formula & case & theory & remark & minimum segregation energy over all sites, relative to the most stable bulk Cu site (negative if bound) [eV] \\
\hline
C at the Σ13 (320)[001] symmetric tilt grain boundary in fcc Cu & 1.45 solute atoms per nm² & r²SCAN & this method missed its lab check & -0.70 \\